First-principles data

formula & system & functional & normal stress under 0% tensile strain [GPa] & normal stress under 3% tensile strain [GPa] & normal stress under 6% tensile strain [GPa] & normal stress under 9% tensile strain [GPa] & normal stress under 12% tensile strain [GPa] & normal stress under 15% tensile strain [GPa] \\
\hline
fcc Cu bicrystal with substitutional Ti at its Σ5 (210)[001] symmetric tilt boundary & boundary area 0.14 nm² per titanium atom, laterally clamped tension normal to the boundary at 0 K, bicrystal with 30 sites, least width 3.6 Å, boundary spacing 12 Å, clean bicrystal length as gauge length, tension counted positive & DFT (PBEsol) & 0.4 & 5.8 & 10.0 & 13.5 & 16.0 & 17.7 \\